Ti3HfCN3 (P4/mmm), +4.5% uniaxial strain along [110] / rev-vdW-DF2 / density of states N(E) averaged over approximately E_F ± 0.2 eV: 0.401 states/eV per atom
FePd4Au (Pmmm), spins 90° spiral / LDA / net magnetization: 0.0 μB per atom
MgIn2Se2Te2 (C2), -3.6% biaxial strain in the (001) plane, other dimensions held / r2SCAN / conduction-band effective mass: 0.19 mₑ
Mg6Te5Se (C2/m) / PBEsol (remark: doubtful) / conduction-band effective mass: 0.22 mₑ